With rev-vdW-DF2, we obtain for a vertically stacked bilayer of HfSSe over HfSe₂ (HfSSe ordered S-Hf-Se from below) in AbC AbC stacking (sites lettered from the bottom, anions in capitals, strained to a common lattice) (remark: not checked against measurements) a vacuum-aligned VBM (upper-side vacuum) of -5.593 eV and a conduction band minimum relative to the top vacuum level of -5.243 eV.